First-principles data

| Crystal | Symmetry | System | Theory | Remark | Result |
|---|---|---|---|---|---|
| a-Ga-Zn-O (cation ratio Ga:Zn = 1:2) | - | Zn atom (neighbours O at 1.93, 1.96 and 2.03 Å; H at 1.60 Å; nearest metal Zn at 2.91 Å; 1.6 Å from the defect) at an O vacancy holding two H (charge 0; as two H on metals; the missing O was bonded to 4 Zn; nearest metals Zn at 1.6 Å, Zn at 1.8 Å, Zn at 2.3 Å, Zn at 2.6 Å and Zn at 3.4 Å) | LAK on r2SCAN geometries | such values missed their lab check; a learned potential made the glass | C_Q (e²qQ/h) of ⁶⁷Zn 27.9 MHz; quadrupolar asymmetry 0.16 |
| transition state of H penetration into the stepped Rh(211) surface | - | the most weakly bound atom of an adsorbed layer of 9.9 H atoms/nm² (7 per cell), with the others left on the surface, between its most stable site on the surface and that up to 2.15 Å deep | rev-vdW-DF2 | the saddle leads to a state with another adatom moved | H local-mode frequency, lower of two normal to the migration path, host frozen 1527 cm-1; higher of the two H vibrational frequencies perpendicular to the path (host atoms fixed) 1617 cm-1 |
| RuTi | Pm3̄m | silver diffusion by exchange with a vacancy, on Ti's site, paired with a vacancy of Ti | optB86b-vdW on r2SCAN geometries | not checked against measurements; may not be converged with the cell's size | Eb(solute–vacancy), with Eb > 0 for attraction -0.44 eV |
| Q³ α-cristobalite SiO₂(101) surface (4.9 SiOH nm⁻²) | - | band of the antisymmetric Si-O stretch of O bonded to Mg and two Si (mixed with the bend of OH bonded to Si; 2 modes per cell) at the reacting site before the step Mg-O-H* + HfCl4 → Mg-O-HfCl3* + HCl (earlier: MgCp2 binds at O-H and loses Cp as CpH, then H2O replaces the grafted group's Cp with OH, releasing CpH), 1.6 nm² cell | DFT-PBEsol | other bonds also changed, which the equation doesn't show | average length of the bonds undergoing the stretching vibration 1.665 Å |
| Si₀.₇₅Ge₀.₂₅(110)/SiO₂ interface with Si₀.₇₅Ge₀.₂₅ pseudomorphically strained to Si | - | Si dangling bond (backed by three Si, a centre of the Pb family) near the interface, 0.9 Å into the Si0.75Ge0.25 from interface 1, total charge 0, reaction: Si-H → bare Si + H in a nearby bond | DFT-r2SCAN | one path at one site in one model; only H's modes are counted; the same calculation in HSE06 missed its lab check | zero-point energy contribution to the forward reaction barrier for hydrogen (¹H) -0.057 eV; change in forward barrier height due to zero-point energy, deuterated -0.040 eV; ZPE correction to the reverse activation energy (H) -0.058 eV; zero-point energy correction to the reverse barrier for deuterium -0.041 eV; change in reaction energy due to zero-point energy, for hydrogen 0.001 eV; reaction-energy shift from zero-point motion for ²H 0.001 eV |
| the gas-phase ligand exchange Rh(CH2CHCH2)3 + Zn(C2H5)2 → Rh(CH2CHCH2)2(C2H5) + Zn(CH2CHCH2)(C2H5) | - | - | PW6B95-D3(BJ)//ωB97X-D3(BJ) | not checked against measurements | reaction enthalpy ΔHr (298 K) 52.7 kJ mol⁻¹ |
| V_Ga near the interface of pseudomorphic Al₀.₅Ga₀.₅N on GaN(0001) | - | 1.6 Å into the GaN from interface 2, the N face, (000-1), of GaN against Al0.5Ga0.5N, at a site bonded to 4 N | DFT-HSE06 | one site in one model; a metastable level; the defect moves or rebonds away from this site; not converged with the cell's size; this method missed its lab check | defect transition level (+3/+2) above EV of GaN 1.03 eV; thermodynamic transition level (+3/+2), energy below the conduction band edge of GaN 2.18 eV; defect transition level (+3/+2) above EV of Al₀.₅Ga₀.₅N 1.34 eV; thermodynamic transition level (+3/+2), energy below the conduction band edge of Al₀.₅Ga₀.₅N 2.81 eV |
| normal spinel MgAl₂O₄ | - | barium incorporated on the aluminum sublattice (Ba_Al) | DFT-HSE06 | a lower state may be missing; not checked against measurements | zero-phonon line (ZPL) for electron capture at q = 0 5.59 eV; relaxation energy for electron capture in charge state 0 1.13 eV; mean energy of the phonons coupled to electron capture by a center of charge 0 73 meV; lower-bound Huang-Rhys factor for capture of an electron by the defect with charge 0 15.5; classical barrier height Eb for radiationless electron capture at defect charge 0 4.41 eV; vertical emission energy for radiative electron capture by the 0 state 4.46 eV |
| amorphous Ga-Zn oxide (Ga:Zn = 1:1) | - | O atom (bonded to 1 Ga and 2 Zn; 2.54 Å from the defect) at interstitial H (charge -1; as H on metal; nearest metals Zn at 1.7 Å, Zn at 1.8 Å, Zn at 2.3 Å, Zn at 2.4 Å and Zn at 2.7 Å) | DFT-r2SCAN | not checked against measurements; a learned potential made the glass; usually not the lowest form at this charge; includes a lasting rearrangement of the glass; without the cell's charged background, about 0.2 eV higher per unit of positive charge; with the core hole its sign may differ | initial-state chemical shift of the O 1s binding energy from its mean in the defect-free film -0.76 eV; initial-state O 1s core-level binding energy shift relative to the same atom in the defect-free structure -0.38 eV |
| wurtzite AlN | - | hydrogen–titanium complex (Hᵢ–Ti_Al), net spin 0 μB at charge +2 and 1 μB at charge +1, in a metastable form at charge +2 | DFT-r2SCAN | one charge is never the lowest (negative U); the pair isn't bound at some charges; such energies were too low in their lab check | vertical emission energy for recombination of a conduction band electron with the defect in charge state +2 1.84 eV; E_abs for electron photoemission to the conduction band from q = +1 (vertical) 3.52 eV; vertical emission energy for radiative capture of a hole by the defect in charge state +1 1.39 eV; vertical photoionisation energy for hole release from charge state +2 3.07 eV |
| gaseous InMe2(OAc) | - | name: (acetato)dimethylindium | binary-encounter-Bethe (BEB) theory on Hartree-Fock orbitals with an ωB97M-V threshold | this method missed its lab check | σ_max (total electron-impact ionization) 16.4 Å² |
| a-InGaZnO (In:Ga:Zn = 5:1:3) | - | O atom (bonded to 2 In and 2 Zn; 3.47 Å from the defect) at an O vacancy holding one H (charge -1; as H on metal; the missing O was bonded to 2 In and 2 Zn; nearest metals Zn at 1.7 Å, Zn at 2.0 Å, In at 2.3 Å, In at 2.4 Å and Ga at 3.5 Å) | HSE06 on r2SCAN geometries | such values missed their lab check; a learned potential made the glass; it may ionize in a larger cell; metals trap two of the electrons, and in HSE06 such forms are almost never as stable as charge +1 | ¹⁷O quadrupole coupling constant (C_Q) -2.55 MHz |